{"formula": "ReOF2", "case": "bismuth atom occupying a rhenium lattice site (BiRe) in a sheet, 1 in every 8 substituted", "xc": "r2SCAN+rVV10", "remark": "doubtful", "CBM depth below vacuum [eV]": 6.81}
{"formula": "Fr4HfTe4", "sg": "I-42m", "case": "(110) surface plane, 5.5-Å-thick slab", "xc": "r2SCAN", "CBM depth below vacuum [eV]": 1.65}
{"formula": "Sr3Pd2As3", "sg": "Cmcm", "case": "(110) surface, 8.1 Å film", "xc": "r2SCAN", "CBM depth below vacuum [eV]": 3.22}
{"formula": "Mn2Ag2AlS6", "case": "(010) film, about 10 Å thick (on the ordered crystal's own axes)", "xc": "HSE06", "remark": "doubtful: the cells may be in different spin or electronic states, so their differences needn't come from the stated change", "CBM depth below vacuum [eV]": 5.28}
{"formula": "Sr2Sn", "sg": "Pnma", "case": "(001) surface plane, 15.0-Å-thick slab", "xc": "PBEsol", "CBM depth below vacuum [eV]": 2.43}
{"formula": "ThP2S6", "sg": "P42/m", "case": "(101) surface plane, 11.3-Å-thick slab", "xc": "r2SCAN", "CBM depth below vacuum [eV]": 4.25}
{"formula": "SbAsO3", "sg": "P21/c", "case": "sheet, 2-layer slab", "xc": "r2SCAN+D3(BJ)", "CBM depth below vacuum [eV]": 1.96}
{"formula": "wolframite-type GaNbO4", "case": "(001) surface plane, 12.4-Å-thick slab", "xc": "HISS+SOC", "CBM depth below vacuum [eV]": 3.51}